Computed values

crystal & space group & system & functional & result \\
\hline
cubic NaPd$_{3}$B & Pm$\bar{3}$m, No. 221 & - & DFT (r2SCAN) & formation energy -0.29 eV atom⁻¹ \\
tetragonal BaInAlSe$_{4}$ & P4/nbm, No. 125 & - & r2SCAN+rVV10 & magnetization M 0.00 Bohr magnetons per atom \\
VFeCoSi & F-43m & (110) surface, slab: large & RPBE & DFT-RPBE adsorption energy E$_{ads}$ of O -1.299 eV \\
monoclinic Y$_{5}$ScN$_{6}$ & C2/m, No. 12 & - & DFT (r2SCAN) & volume per atom 14.1 A^3/atom \\
Sr2Bi2O2Te3 & C2/m & - & DFT (r2SCAN) & density ρ 6.49 g/cm³; formation energy ΔE$_{cp}$ relative to the most competing phases -39 meV/atom; atomisation energy per atom 3.82 eV atom⁻¹ \\
tetragonal HfAl$_{2}$Ge & I4/mmm, No. 139 & - & DFT (r2SCAN) & density ρ 7.50 g/cm³; formation energy ΔE$_{cp}$ relative to the most competing phases 33 meV/atom; atomisation energy per atom 4.74 eV atom⁻¹; D(E$_{F}$) 0.36 per eV per atom \\
rhombohedral AgBi$_{2}$Te$_{4}$ (0001) surface & R$\bar{3}$m, No. 166 & - & r2SCAN+rVV10 & E$_{surf}$ 0.19 J/m2 \\
orthorhombic ZnAs (zinc monoarsenide) & Pbca, No. 61 & gap: HSE06, wavelength: 589, thickness: 500 & an independent-particle absorption spectrum (r2SCAN, shifted to HSE06's gap) & calculated optical absorption edge minus bandgap 0.50 eV; n at 589 nm 4.71; birefringence (λ = 589 nm) 0.753 \\
monoclinic Pb$_{2}$BiAsTe$_{2}$ (10$\bar{1}$) surface & C2/c, No. 15 & - & r2SCAN+rVV10 & E$_{surf}$ 0.38 J/m2 \\
tetragonal Cu$_{4}$ZrTe$_{4}$ & I$\bar{4}$2m, No. 121 & - & r2SCANh & calculated electronic band gap 1.98 eV \\
α-AgSO4 & C2/c & - & hybrid DFT (HSE06) & calculated electronic band gap 1.86 eV \\
orthorhombic Zr$_{2}$MoO$_{4}$(PO$_{4}$)$_{2}$ (zirconium molybdenum phosphate) & Pbcn, No. 60 & - & DFT (r2SCAN) & electronic part of the relative permittivity at the r²SCAN level 3.08 \\